ordered Ba₀.₅Sr₀.₅TiO₃ (Imm2), uniaxial [100] strain of +2.4%, laterally clamped | PBEsol | energy relative to the unstrained structure 5.589 meV atom⁻¹ | longitudinal stress in uniaxial tension (+) or compression (−) 6.022 GPa
Cs₂SnBr₆ (Fm3̄m) | PBE | Hill-averaged shear modulus GH 4.04 GPa | Young's modulus (Voigt–Reuss–Hill average) 10.33 GPa | elastic constant C11 11.77 GPa | elastic constant C12 5.74 GPa | elastic constant C44 4.92 GPa
Ga₄Sn₃Pb (I4̄2m), at p = 1 GPa | MACE-MPA-0 (machine-learned potential) | volume per atom 24.0 A^3/atom
SbPN2Cl4 (Cm) | PET-OMat-S+D3(BJ) (machine-learned potential) | Hill-averaged shear modulus GH 6.21 GPa | Young's modulus (Voigt–Reuss–Hill average) 15.07 GPa | isotropic Poisson ratio (VRH) 0.214
ordered Cd₀.₅Zn₀.₅O (R3m), +2% biaxial strain parallel to (0001) | PBE | lattice constant a 3.496 Å | c-axis length 16.94 Å | density 5.827 g cm⁻³ | avg. NN distance rNN 2.060 Å | minimum first-shell distance around Cd 2.200 Å | longest Cd bond length in the first coordination shell 2.237 Å
ordered In₀.₅Ga₀.₅Se (I222), -2% biaxial strain parallel to (001) | PET-MAD-S 1.6 (machine-learned potential) | energy relative to the unstrained structure 4.383 meV atom⁻¹ | average in-plane normal stress (+ tensile, − compressive) -1.397 GPa
Au (Im-3m) | PBEsol | density of states within about 0.2 eV of the Fermi energy 0.281 states/eV per atom | mean Fermi velocity ⟨vF⟩ 14.03 10⁵ m/s | elastic constant C11 165.4 GPa | elastic constant C12 175.4 GPa | elastic constant C44 70.75 GPa
Ca₂ZrPtO₆ (C2/m) | PBEsol | volume per atom 11.9 A^3/atom
Hf₃SnS₈ (P3̄m1) | r2SCAN+rVV10 | average electron effective mass 0.54 m₀
LiInC12 (P6/mmm) | PBE | density of states within about 0.4 eV of the Fermi energy 0.246 states/eV per atom | elastic constant C11 570.5 GPa | elastic constant C12 91.32 GPa | elastic constant C13 2.36 GPa | elastic constant C33 -0.30 GPa | elastic constant C44 0.00 GPa
PbSi₅C₆ (P31m) | GFN1-xTB (tight binding) | elastic constant C13 75.28 GPa | elastic constant C33 423.3 GPa | elastic constant C44 93.86 GPa | isotropic Poisson ratio (VRH) 0.240 | longitudinal wave speed cL in a polycrystal 8.425 km s⁻¹ | transverse sound velocity vt of the polycrystalline aggregate 4.929 km s⁻¹
BaPdNiAs₂ (I4̄m2), +0.5% biaxial strain parallel to (110) | MACE-MPA-0 (machine-learned potential) | energy relative to the unstrained structure 0.233 meV atom⁻¹ | average in-plane normal stress (+ tensile, − compressive) 0.347 GPa